| Crystal | Symmetry | System | Theory | Remark | Result |
|---|---|---|---|---|---|
| Pt | Fm-3m | (001) surface, 17.6 Å film | DFT-PBEsol | - | density of states within about 0.2 eV of the Fermi level 1.856 states/eV per atom |
| rutile SnO2 | - | nitrogen substitutional on oxygen, under -0.8% of biaxial strain in the (001) plane, 1 in 16 | DFT (LDA) | - | net spin moment of the cell 1 μB; largest spin moment on one atom 0.933 μB |
| NiCoB | Fmmm | - | MACE-MPA-0 (machine-learned potential) | - | shear modulus (Hill average) 107.8 GPa; Young's modulus (Hill average) 281.7 GPa |
| ZrHfY2O7 | Imma | - | PW91 | doubtful | hole mass (harmonic mean over directions) 0.804 m_e |